First-principles data

We ran RPA@r²SCAN on HfSi3C4 (Amm2, orthorhombic) and found that its E_form is -0.1 eV atom⁻¹. When Ti3NbMn4 (Pmmm) is calculated with DFT-PBEsol, the electronic DOS in a window of about ±0.2 eV centered on the Fermi energy is 0.911 states/eV per atom. We ran PBEsol+SOC on Fe4Co4PtNi (Amm2) and found that its magnetic moment is 1.7 μB/atom. Experimentally, S (S8 molecular solid, Fddd) has a density of 2.07 g/cm³ (298 K). We ran HSE06+D3 on S (C2/c) and found that its a is 12.88 Å, its b-axis lattice constant is 10.49 Å, its unit-cell parameter c is 8.701 Å, its density is 1.901 g/cm3, its average nearest-neighbor distance is 2.027 Å and its cell angle beta (conventional cell) is 107.6 °. We ran DFT-r2SCAN on Rb2HCl (P4/mmm, tetragonal) and found that its hole effective mass mh* harmonically averaged over directions is 1.639 m_e, its G_VRH is 8.40 GPa, its E_Hill is 21.24 GPa, its second-order elastic constant C11 is 25.64 GPa and its second-order elastic constant C12 is 14.76 GPa. We ran r²SCAN+rVV10 on α-molybdenum trioxide and found that its longest center-to-vertex distance in the O coordination polyhedron is 1.942 Å. We ran DFT-r2SCAN on LiYTi2O6 (R3, rhombohedral) (remark: doubtful) and found that its hole effective mass mh* harmonically averaged over directions is 6.259 m_e. We ran DFT-HSE06 on MgBeSi2As4 (I-4, tetragonal) (-2% isotropic strain within the (001) plane) and found that its a is 5.454 Å, its unit-cell parameter c is 11.07 Å, its density is 3.924 g/cm3, its average nearest-neighbor distance is 2.326 Å, its min. Mg–1NN distance is 2.520 Å and its longest center-to-vertex distance in the Mg coordination polyhedron is 2.520 Å. We ran AM05 on Rb2NaCoH6 (P-3m1, trigonal) and found that its minimum optical phonon frequency ω_min at the Γ point (imaginary modes negative) is 61.89 cm⁻¹. When In3B3N4As2 (Amm2, orthorhombic) is calculated with rev-vdW-DF2 (remark: doubtful), the electronic DOS in a window of about ±0.4 eV centered on the Fermi energy is 0.204 states/eV per atom. When antiperovskite Sc3InN (Pm-3m) (at 3 GPa) is calculated with LAK, the electronic DOS in a window of about ±0.2 eV centered on the Fermi energy is 0.493 states/eV per atom. We ran DFT-r2SCAN on CuIn5 (P4/mmm, tetragonal) (-4.5% isotropic strain within the (100) plane) and found that its mean atomic volume is 23 Å³ per atom.